[DFT (LDA)] wurtzite magnesium telluride: theoretical widest gap near the Fermi level = 2.357 eV, theoretical gap between filled and empty levels = 2.357 eV [experimental value: band gap 3.49 eV (β, wurtzite, direct)]
[DFT-PBEsol] dinickel germanide (Ni₂Ge) (space group P6₃/mmc), substitutional gallium on the germanium site, 1 in 12: density of states within about 0.4 eV of the Fermi level = 0.572 states/eV per atom
[DFT-r2SCAN] H₆Li₄Os (space group R3̄c), neutral osmium-on-lithium antisite defect (6-fold site), 44-atom cell: theoretical widest gap near the Fermi level = 1.280 eV, theoretical gap between filled and empty levels = 0.000 eV
[DFT-r2SCAN] In2GaAlAs4 (space group Pm): lattice constant a = 6.858 Å, lattice constant b = 4.151 Å, lattice constant c = 7.188 Å
[HSE12] (112̄0) CaCl₆CsSb surface (space group P312), 14.0 Å film: electron affinity = 2.87 eV
[DFT-r2SCAN] NP₇Si₈ (space group Cm): hole mass (harmonic mean over directions) = 0.424 m_e, median energy of the optical transitions = 4.195 eV
[DFT-PBEsol] nickel monosilicide (NiSi), (001) surface slab, about 11 Å thick, with Hf for the outermost Ni: theoretical band gap = 0.00 eV
[DFT-HSE06] Bi2AsS (space group R-3m), (11-20) surface, 8.0 Å film: theoretical band gap = 0.00 eV
[MGGAC] HfMnPd₆ (space group P6₃/mmc), substitutional chromium on the manganese site, 25% Cr (remark: doubtful: the run may have ended in a false, metastable or unconverged electronic or spin state): density of states within about 0.4 eV of the Fermi level = 0.605 states/eV per atom, spin polarisation near the Fermi level = 5.34 %, net spin moment of the cell = 12.46 μB, largest spin moment on one atom = 4.196 μB
[DFT-HSE06] ordered CoGe₀.₅Si₀.₅ (space group R3), substitutional antimony on the germanium site (site 2 of 2), 1 in 8: theoretical gap between filled and empty levels = 0.000 eV
[DFT-HSE06] (112̄0) Co₂CuNi surface (space group P3m1), 3.7 Å film (remark: doubtful: it includes the strain energy of another functional's geometry): surface energy = 1.59 J/m²
[DFT-r2SCAN] (100) Br₆Na₃V surface (space group C2), 10.1 Å film (remark: doubtful: the cells may differ in a second way, such as a distortion that only some of them made, so their differences needn't come from the stated change): theoretical band gap = 0.16 eV
[r2SCAN+SOC] Ga₃Ge₂La₃Pd (space group P6̄2m): theoretical band gap = 0.00 eV
[MEAM (force field)] Cu₆Pt (space group R3̄) (remark: without LO-TO splitting): highest zone-center phonon frequency = 206 cm⁻¹
[DFT-r2SCAN] (110) Ag₂CuMg surface (space group Fm3̄m), 6.7 Å film (remark: doubtful): density of states within about 0.2 eV of the Fermi level = 0.386 states/eV per atom
[DFT (LDA)] (100) GeVY surface (space group P4/nmm), 3.9 Å film (remark: doubtful: it includes the strain energy of another functional's geometry): surface energy = 1.89 J/m²